First-principles data

hexagonal NaZr2Se3 (space group P-6m2); isotropic Eliashberg theory in PBEsol; superconducting T_c within the isotropic approximation to Eliashberg theory 0.8 K
cubic InPb3 (space group Pm-3m); isotropic Eliashberg theory in PBEsol; superconducting T_c within the isotropic approximation to Eliashberg theory 4.7 K
cubic TiMoTc2 (space group Fm-3m); isotropic Eliashberg theory in PBEsol; superconducting T_c within the isotropic approximation to Eliashberg theory 0.0 K
VGa3 (space group I4/mmm); isotropic Eliashberg theory in PBEsol; superconducting T_c within the isotropic approximation to Eliashberg theory 0.0 K
tetragonal RbIrAs (space group P4/nmm); isotropic Eliashberg theory in PBEsol; superconducting T_c within the isotropic approximation to Eliashberg theory 0.0 K
orthorhombic Ti3Nb3HgIn (space group Pmm2); isotropic Eliashberg theory in PBEsol; superconducting T_c within the isotropic approximation to Eliashberg theory 1.7 K
tetragonal Ta2RuH (space group I4/mcm); isotropic Eliashberg theory in PBEsol; superconducting T_c within the isotropic approximation to Eliashberg theory 10.1 K
trigonal CaTi2N3 (space group P-3m1); isotropic Eliashberg theory in PBEsol; superconducting T_c within the isotropic approximation to Eliashberg theory 7.2 K
cubic PtZnGe (space group F-43m); isotropic Eliashberg theory in PBEsol; superconducting T_c within the isotropic approximation to Eliashberg theory 4.8 K
orthorhombic Sr4SnSi3 (space group Pmm2); isotropic Eliashberg theory in PBEsol; superconducting T_c within the isotropic approximation to Eliashberg theory 0.0 K
LaNiPt4 (space group P-6m2); isotropic Eliashberg theory in PBEsol; superconducting T_c within the isotropic approximation to Eliashberg theory 0.2 K
cubic AcReN3 (space group Pm-3m); isotropic Eliashberg theory in PBEsol; superconducting T_c within the isotropic approximation to Eliashberg theory 3.3 K
B2 ZrRu (space group Pm-3m); isotropic Eliashberg theory in r2SCAN; superconducting T_c within the isotropic approximation to Eliashberg theory 0.0 K
hexagonal CaHgPb (space group P6_3mc); isotropic Eliashberg theory in PBEsol; superconducting T_c within the isotropic approximation to Eliashberg theory 0.0 K
rhombohedral LiCaLaIr3 (space group R3m); isotropic Eliashberg theory in PBEsol; superconducting T_c within the isotropic approximation to Eliashberg theory 3.1 K
YBeSi (space group P63/mmc); isotropic Eliashberg theory in PBEsol; superconducting T_c within the isotropic approximation to Eliashberg theory 0.0 K
tetragonal SrPt2B2C (space group I4/mmm); isotropic Eliashberg theory in PBEsol; superconducting T_c within the isotropic approximation to Eliashberg theory 0.0 K
Ba5Ga5Bi (space group P-6m2); isotropic Eliashberg theory in PBEsol; superconducting T_c within the isotropic approximation to Eliashberg theory 0.0 K
cubic ReGa4 (space group Im-3m); isotropic Eliashberg theory in PBEsol; superconducting T_c within the isotropic approximation to Eliashberg theory 3.4 K
cubic AlP2 (space group Pa-3); isotropic Eliashberg theory in PBEsol; superconducting T_c within the isotropic approximation to Eliashberg theory 2.7 K
rhombohedral Li5H (space group R-3m); isotropic Eliashberg theory in PBEsol; superconducting T_c within the isotropic approximation to Eliashberg theory 2.8 K
rhombohedral PaTaC2 (space group R-3m); isotropic Eliashberg theory in PBEsol; superconducting T_c within the isotropic approximation to Eliashberg theory 0.0 K
ScO (space group Fm-3m); isotropic Eliashberg theory in PBEsol; superconducting T_c within the isotropic approximation to Eliashberg theory 17.1 K
orthorhombic TaAu2 (space group Immm); isotropic Eliashberg theory in PBEsol; superconducting T_c within the isotropic approximation to Eliashberg theory 0.0 K